First-principles data

formula  space group  theory  result
Hf<sub>2</sub>RhCu intermetallic  P4/mmm  DFT (r2SCAN)  formation enthalpy -0.50 eV/atom
KAm<sub>2</sub>NbO<sub>6</sub> (potassium americium niobium oxide)  C2/m  DFT (r2SCAN)  occupation n_4d per Nb atom 2.6; occupied Nb 4d band center relative to the valence band maximum -5.50 eV; occupation n_2p per O atom 4.8; occupied O 2p band center relative to the valence band maximum -4.07 eV
orthorhombic Ag₂TeSeS₂  Cmc2₁, orthorhombic  r²SCAN+rVV10  distance to the convex hull 67 meV/atom; cohesion energy 2.97 eV/atom; density ρ 5.19 g cm⁻³; formation energy per atom including spin-orbit coupling -0.010 eV/atom
Sr<sub>2</sub>Pd<sub>3</sub>Bi<sub>2</sub> intermetallic  C2/m  r²SCAN+rVV10  formation enthalpy -0.65 eV/atom
Sr2MnTeO6  I4/m  hybrid DFT (HSE06)  calculated band-gap energy 2.48 eV
Sr<sub>2</sub>NiSbN  P4/mmm  DFT (r2SCAN)  hyperbolic spectral bandwidth Δ(ħω) 2.23 eV; average interband ε₂ between 800 and 2500 nm 3.7
Li<sub>6</sub>Zn<sub>3</sub>(BO<sub>3</sub>)<sub>4</sub>  P-1  DFT (r2SCAN)  elastic constant C<sub>24</sub> -24.3 GPa; elastic constant C<sub>25</sub> -1.8 GPa; elastic constant C<sub>26</sub> 2.0 GPa; elastic constant C<sub>34</sub> -38.7 GPa; elastic constant C<sub>35</sub> 2.0 GPa; elastic constant C<sub>36</sub> 0.2 GPa
AgAu<sub>2</sub>F<sub>12</sub> (silver gold fluoride)  P-1  r²SCAN+rVV10 shifted to the HSE06 gap  n<sub>∞</sub> 1.94; ion-clamped dielectric constant 3.77; real refractive index (589 nm) 2.07; long-wavelength Δn 0.101; optical anisotropy Δn (589 nm) 0.165; direct-transition absorption onset at α = 1 × 10⁴ cm⁻¹ 2.46 eV